DFT results

With r2SCAN+D3(BJ), we obtain for C₈H₈BrNO₂ (P2₁) (at 1 GPa) a calculated direct band gap of 2.792 eV.
With DD-r2SCANH, we obtain for Sc6AsN5 (P31m) (+1% biaxial strain in the (0001) plane, other dimensions held) a calculated direct band gap of 3.010 eV.
With r2SCAN, we obtain for HgRb₂Cs₂Sb₂ (R3̄m) (-2% biaxial strain in the (0001) plane) a calculated direct band gap of 1.216 eV.
Calculations on C₁₀H₁₀Cl₄N₂Pt (C2/m) (at 1 GPa) with HISS yield a calculated direct band gap of 2.601 eV.